SevenNet-l3i5+D3(BJ) (machine-learned potential) run on Cd4OSe3 in No. 31 finished: bulk modulus = 59 GPa
GGA-PBEsol run on SnZrBr6 in No. 148 finished: bulk modulus = 17 GPa
PET-OMat-S (machine-learned potential) run on ordered Hf0.5Zr1.25Ti0.25CN in No. 12 finished: bulk modulus = 229 GPa
GGA-PBEsol run on Pt5Zn2Al in No. 55 finished: bulk modulus = 222 GPa
MACE-MPA-0 (machine-learned potential) run on Ni2SnSb in No. 187 finished: bulk modulus = 105 GPa
PET-OMAD-S (machine-learned potential) run on Ca2CuGe2 in No. 12 finished: bulk modulus = 58 GPa
PET-MAD-S 1.6 (machine-learned potential) run on LiPoO2Br in P21/m finished: bulk modulus = 41 GPa
r²SCAN run on Cs2CaZn2Se4 in C2/m finished: bulk modulus = 28 GPa
PET-MAD-S 1.6 (machine-learned potential) run on Ca2MgPAs in No. 36 finished: bulk modulus = 49 GPa
GGA-PBEsol run on SrZnGa in Imm2 finished: bulk modulus = 46 GPa
PET-OMAD-S (machine-learned potential) run on W2Pt3Pd in No. 25 finished: bulk modulus = 290 GPa
GGA-PBEsol run on CrGeO4 in No. 109 finished: bulk modulus = 248 GPa